According to MS2, triclinic ordered RbAuI$_{0.5}$Br$_{2.5}$ (P1) has a directionally averaged hole effective mass (harmonic mean) of 0.218 m₀.
At the PBEsol+SOC level, a 2D form of germanium selenide (GeSe) shows a directionally averaged hole effective mass (harmonic mean) of 0.213 m₀.
At the PBEsol level, rhombohedral ordered ScIn$_{0.5}$Ga$_{0.5}$O$_{3}$ (R3) (remark: doubtful) shows a directionally averaged hole effective mass (harmonic mean) of 1.477 m₀.
At the r2SCAN level, YScAl2O6 (R32) shows a directionally averaged hole effective mass (harmonic mean) of 0.957 m₀ and a highest Gamma-point phonon wavenumber of the calculated cell of 782.6 1/cm.
At the LDA level, monoclinic yttrium niobate (YNbO$_{4}$) (P2/c) shows a directionally averaged hole effective mass (harmonic mean) of 1.732 m₀.
At the LDA level, a 2D form of trigonal ordered Sn$_{0.75}$Ge$_{0.25}$SSe (P3m1) (1 layer) shows a directionally averaged hole effective mass (harmonic mean) of 0.948 m₀.
At the r2SCAN+D3(BJ) level, a 2D form of monoclinic ordered Sb$_{2}$Se$_{0.5}$Te$_{2.5}$ (P2/m) (2 layers) (remark: doubtful) shows a directionally averaged hole effective mass (harmonic mean) of 0.411 m₀.
According to PBE+D3(BJ), a 2D form of monoclinic BiSb$_{3}$Se$_{2}$Te$_{4}$ (Cm) (2 layers) has a directionally averaged hole effective mass (harmonic mean) of 0.292 m₀.